Simulation summary

adlayer of atomic N on N-terminated ε-TaN(10-11), A = 1.12 nm² / optB88-vdW//rev-vdW-DF2 (remark: not checked against measurements; the surface itself rearranges; at best metastable in rev-vdW-DF2; a forced packing, past saturation; may be far too high, as forms that rebuild the surface were set aside) / E_form per adsorbate (mean, 12.5 nm⁻², N2(g) reference): 0.97 eV
hydroxylated α-Al2O3(0001), with 15.3 bridging OH per nm², reaction O-H* + SiH2(NEt2)2 → O-SiH2(NEt2)* + HNEt2 (first ligand exchange), 1.37 nm² cell / r2SCAN+rVV10 / new Si-O bond length in the product: 1.62 Å
thermal ALD of ruthenium films on Ru(0001) from RuCl4, with Si2H6 as the second reactant, doses: 10 Pa for 2 s then 100 Pa for 10 s, with 5 s purges / a mean-field microkinetic model on rev-vdW-DF2 (worse than guessing on published processes) (remark: this model missed its lab check; some by-products' volatility is assumed; by-products leave only because the model's crowding weakens their binding; self-limited growth) / net Ru GPC at 300 °C: 11 atoms/nm²
a-InGaZnO4, O atom (bonded to 2 In and 2 Zn; 3.86 Å from the defect) at an O vacancy holding one H (charge -1; as H on metal; the missing O was bonded to 1 In, 1 Ga and 1 Zn; nearest metals Zn at 2.0 Å, In at 2.1 Å, Ga at 2.2 Å, Ga at 2.6 Å and Ga at 2.9 Å) / HSE06 on r2SCAN geometries (remark: such values missed their lab check; a learned potential made the glass; it may ionize in a larger cell; metals trap two of the electrons, and in HSE06 such forms are almost never as stable as charge +1) / ¹⁷O quadrupolar coupling constant C_Q: -2.61 MHz
bare Cu(111), reaction Ru(dmbd)(CO)3 → Ru(dmbd)(CO)2* + CO* (Ru(dmbd)(CO)3 = tricarbonyl(2,3-dimethylbutadiene)ruthenium) at a full inhibitor layer of ethanol (bound by EtOH → C2H5O* + ½ H2; 4.7 per nm²), 1.48 nm² cell / rev-vdW-DF2//r2SCAN+rVV10 (remark: not checked against measurements; the inhibitors move aside, over an unknown barrier) / ΔE, separated reactants → adsorbed products: 0.94 eV
gaseous CH3CN, 10 Pa in N2 carrier gas at 100 Pa / unimolecular rate theory on ωB97M(2)//PBE0-D3(BJ) (remark: the same calculation in ωB97M-V missed its lab check on main-group rates; faster routes may be missing) / log k upper limit (base 10, k in s⁻¹) for total one-step unimolecular decomposition at 100 °C: -41.0 / log k upper limit (base 10, k in s⁻¹) for total one-step unimolecular decomposition at 200 °C: -29.2 / log k upper limit (base 10, k in s⁻¹) for total one-step unimolecular decomposition at 300 °C: -21.6 / log k upper limit (base 10, k in s⁻¹) for total one-step unimolecular decomposition at 400 °C: -16.3
the gas-phase reaction Si(nPr)(OMe)3 + HF → SiF(OMe)3 + C3H8 / PBE0-D3(BJ) / magnitude of the imaginary frequency at the transition state: 837 cm⁻¹ / internuclear distance of the partially broken F-H bond in the activated complex: 1.228 Å / internuclear distance of the partially broken Si-C bond in the activated complex: 2.102 Å / r‡(C···H), forming: 1.303 Å / r‡(Si···F), forming: 2.016 Å
CaF2 (space group Fm-3m), O on F's site, in its lowest form at each charge / HSE06 hybrid DFT (remark: the supercell may bias an open shell's anisotropy; not checked against measurements) / ε(0/-1) − E_VBM at ΔV/V = -1.5% (hydrostatic): 4.214 eV / ε(0/-1) − E_VBM at ΔV/V = +1.5% (hydrostatic): 4.155 eV / ε(0/-1) − E_VBM at -2% (001) biaxial strain, lowest-energy orientation: 4.222 eV / ε(0/-1) − E_VBM at +2% (001) biaxial strain, lowest-energy orientation: 4.098 eV / defect level E(0/-1) − E_v in the most stable orientation, uniaxially stressed along [110] to -1% strain: 4.191 eV / defect level E(0/-1) − E_v in the most stable orientation, uniaxially stressed along [110] to +1% strain: 4.174 eV
the aqueous equilibrium [SbF3(OH)3]⁻ + HF ⇌ [SbF4(OH)2]⁻ + H2O / PBE0-D3(BJ)/SMD//B3LYP-D4 with no outer waters (remark: not checked against measurements, and ωB97M-V/SMD's mean absolute error on binding constants is 8.1 log units) / logarithm of the equilibrium constant (log_10 K) at 25 °C: 5.7
alpha-quartz silicon(IV) oxide, N replacing O paired with Ga replacing Si, charge -1, spin 1/2, about C1 symmetry, nucleus: Si with 3 O at 1.62 to 1.63 Å and 1 N at 1.69 Å, 1.69 Å from the atom with the most spin / PBEsol on HSE06 geometries (remark: the isotropic part lacks core polarization) / isotropic hyperfine constant a(²⁹Si): 40.9 MHz / A_dip(²⁹Si) (A∥ = A_iso + 2A_dip): 1.57 MHz
thermal ALD of NiSi2 on Si-terminated NiSi2(111) from NiCl2, then SiCl4, then H2, doses: 10 Pa for 2 s then 100 Pa for 10 s then 100 Pa for 10 s, with 5 s purges / a mean-field microkinetic model on optB88-vdW//rev-vdW-DF2 (worse than guessing on published processes) (remark: this model missed its lab check; growth from the precursor alone may be false; some by-products' volatility is assumed; saturation is unsure, as dense layers rebuild the surface; no growth of NiSi2; that may be false, as this functional puts deposition too far uphill) / net Ni GPC at 100 °C: 0.00 atoms/nm² / net Si GPC at 100 °C: 0.00 atoms/nm²
Al(acac)(CH3) adsorbed on Al-terminated θ-CuAl2(001) precovered with 10.9 O per nm², 1.46 nm² cell, acac: acetylacetonate / rev-vdW-DF2 (remark: this method missed its lab check on clean surfaces; the surface itself rearranges; the layer rearranges into a lower form than its reference; the layer has a lower arrangement that the search missed; may include a further rebuilding of the surface) / ΔE_form (ref. Al(s), CH4(g), H2O(g), H2(g)): 2.36 eV
hydroxylated monoclinic HfO2(-111), with 2.3 terminal OH and 2.3 bridging OH per nm², reaction O-H* + SiCl4 → O-SiCl3* + HCl (first ligand exchange), 1.31 nm² cell / r2SCAN+rVV10 / new Si-O bond length in the product: 1.80 Å
amorphous In-Ga-Zn-O (In:Ga:Zn = 3:1:2), O atom (bonded to 3 In and 1 Zn; 3.04 Å from the defect) at interstitial H (charge -1; as a hydroxyl; nearest metals Ga at 2.3 Å, In at 2.7 Å, In at 2.7 Å, Zn at 3.1 Å and In at 3.2 Å) / r2SCAN meta-GGA (remark: such values missed their lab check; a learned potential made the glass; metals trap two of the electrons, and in HSE06 such forms are almost never as stable as charge +1; includes a lasting rearrangement of the glass) / ¹⁷O quadrupolar coupling constant C_Q: 2.03 MHz / quadrupolar asymmetry parameter η_Q: 0.87
F-terminated Si(100)-(2×1) (one F per dimer atom), etch step (*Si)2(*SiF)CF + F2(g) → (*Si)2CF2 + *SiF2 (F2 breaking the C-Si dimer bond; C in place of the reacting Si atom), in-plane cell area of 1.18 nm² / RPBE//r2SCAN+rVV10 (remark: not checked against measurements) / ΔE (separated reactants → product): -6.07 eV
(0001) surface of wurtzite CoO bearing 5.7 bridging OH groups per square nanometre, representing cobalt native oxide, reaction Ru(tmm)(CO)3 → Ru(tmm)(CO)2* + CO (Ru(tmm)(CO)3 = tricarbonyl(trimethylenemethane)ruthenium) at a full inhibitor layer of acetic acid (bound by AcOH + OH* → C2H3O2* + H2O; 5.7 per nm²), less one molecule per cell,, in-plane cell area 1.40 nm², pressure of the gas 10 Pa / transition-state theory on optB88-vdW//r2SCAN+rVV10 (remark: not checked against measurements; this method nearly closes the oxide's gap; with estimated vibrations) / log10 of the site-normalised net rate (s⁻¹) at 150 °C, parallel reactions not considered: -16.1 / log10 of the site-normalised net rate (s⁻¹) at 250 °C, parallel reactions not considered: -13.1 / log10 of the site-normalised net rate (s⁻¹) at 350 °C, parallel reactions not considered: -11.1